Calculated properties

At the r2SCAN meta-GGA level, MnNbPt2 (space group P4/mmm, tetragonal) shows an average Bader charge of Nb of 1.32 e, an average Bader charge of Mn of 0.65 e and an average Bader charge of Pt of -0.99 e.

According to r²SCAN+rVV10, Ba2F2GeTe2 (space group P-4m2, tetragonal) has an average Bader charge of Ba of 1.56 e, an average Bader charge of Ge of 0.45 e, an average Bader charge of Te of -0.92 e and an average Bader charge of F of -0.86 e.

According to r2SCAN meta-GGA, InNi4Si (space group Pmc2_1, orthorhombic) has an average Bader charge of Ni of -0.25 e, an average Bader charge of In of 0.47 e and an average Bader charge of Si of 0.52 e.

According to r²SCAN+U+rVV10, AsCl6CuRb (space group C2, monoclinic) has an average Bader charge of Rb of 0.89 e, an average Bader charge of Cu of 1.06 e, an average Bader charge of As of 1.39 e and an average Bader charge of Cl of -0.55 e.

At the r²SCAN+rVV10 level, LiBa2GaSe4 (space group P21/m) shows an average Bader charge of Li of 0.88 e, an average Bader charge of Ba of 1.47 e, an average Bader charge of Ga of 1.10 e and an average Bader charge of Se of -1.23 e.

At the r2SCAN meta-GGA level, CsSmO2 (space group P63/mmc) shows an average Bader charge of Cs of 0.78 e, an average Bader charge of Sm of 2.12 e and an average Bader charge of O of -1.45 e.

At the r2SCAN meta-GGA level, YAsP4 (space group P21/m) shows an average Bader charge of Y of 1.88 e, an average Bader charge of As of -0.38 e and an average Bader charge of P of -0.37 e.

At the r2SCAN meta-GGA level, SrCdSi (space group P63/mmc) shows an average Bader charge of Sr of 1.41 e, an average Bader charge of Cd of -0.25 e and an average Bader charge of Si of -1.16 e.

According to r²SCAN+rVV10, Cs3NpSn2Te6 (space group C2/m) has an average Bader charge of Cs of 0.75 e, an average Bader charge of Np of 1.69 e, an average Bader charge of Sn of 0.80 e and an average Bader charge of Te of -0.92 e.

According to r2SCAN meta-GGA, Fe3N5Sr3 (space group P-1, triclinic) has an average Bader charge of Sr of 1.46 e, an average Bader charge of Fe of 1.22 e and an average Bader charge of N of -1.61 e.

According to r2SCAN meta-GGA, C2DyNi (space group Amm2, orthorhombic) has an average Bader charge of Dy of 1.78 e, an average Bader charge of Ni of 0.11 e and an average Bader charge of C of -0.95 e.

At the r²SCAN+rVV10 level, CeSbTe (space group Pnma, orthorhombic) shows an average Bader charge of Ce of 1.60 e, an average Bader charge of Sb of -0.52 e and an average Bader charge of Te of -1.08 e.

At the r²SCAN+rVV10 level, C12H24INaO6 (space group R-3, rhombohedral) shows an average Bader charge of Na of 0.90 e, an average Bader charge of H of 0.04 e, an average Bader charge of C of 0.47 e, an average Bader charge of O of -1.13 e and an average Bader charge of I of -0.78 e.

According to r2SCAN meta-GGA, BaF6Ir (space group R-3, rhombohedral) has an average Bader charge of Ba of 1.79 e, an average Bader charge of Ir of 2.16 e and an average Bader charge of F of -0.66 e.

According to r2SCAN meta-GGA, Ca2Cu3Ga4Ru (space group P-4m2, tetragonal) has an average Bader charge of Ca of 1.41 e, an average Bader charge of Ru of -0.70 e, an average Bader charge of Cu of -0.52 e and an average Bader charge of Ga of -0.13 e.

At the r2SCAN meta-GGA level, BaGeIn2 (space group Cmcm, orthorhombic) shows an average Bader charge of Ba of 1.25 e, an average Bader charge of In of -0.22 e and an average Bader charge of Ge of -0.81 e.

According to r2SCAN meta-GGA, CaMo2Ge2C (space group P4/mmm) has an average Bader charge of Ca of 1.43 e, an average Bader charge of Mo of 0.73 e, an average Bader charge of Ge of -0.71 e and an average Bader charge of C of -1.48 e.

At the r2SCAN meta-GGA level, Sc2Fe3Co (space group R-3m) shows an average Bader charge of Sc of 1.43 e, an average Bader charge of Fe of -0.63 e and an average Bader charge of Co of -0.96 e.

At the r2SCAN meta-GGA level, BaO8SiV2 (space group P-3, trigonal) shows an average Bader charge of Ba of 1.69 e, an average Bader charge of V of 2.28 e, an average Bader charge of Si of 3.36 e and an average Bader charge of O of -1.20 e.

According to r2SCAN meta-GGA, AlO4Sb (space group I4_1md, tetragonal) has an average Bader charge of Al of 2.60 e, an average Bader charge of Sb of 3.13 e and an average Bader charge of O of -1.43 e.

According to r²SCAN+rVV10, Ag2Pt(NH3)4(C2O4)2 (space group P21/c) has an average Bader charge of Ag of 0.54 e, an average Bader charge of Pt of 0.93 e, an average Bader charge of C of 1.71 e, an average Bader charge of O of -1.19 e, an average Bader charge of N of -1.15 e and an average Bader charge of H of 0.44 e.

According to r2SCAN meta-GGA, Na5Gd4Si4O16F (space group I-4) has an average Bader charge of Na of 0.89 e, an average Bader charge of Gd of 2.22 e, an average Bader charge of Si of 3.30 e, an average Bader charge of O of -1.61 e and an average Bader charge of F of -0.84 e.

At the r2SCAN meta-GGA level, Ag7Ga2MgSn2 (space group Cmmm, orthorhombic) shows an average Bader charge of Mg of 1.58 e, an average Bader charge of Ag of -0.29 e, an average Bader charge of Ga of 0.08 e and an average Bader charge of Sn of 0.15 e.

At the r2SCAN meta-GGA level, AlAu3 (space group Immm, orthorhombic) shows an average Bader charge of Au of -0.64 e and an average Bader charge of Al of 1.92 e.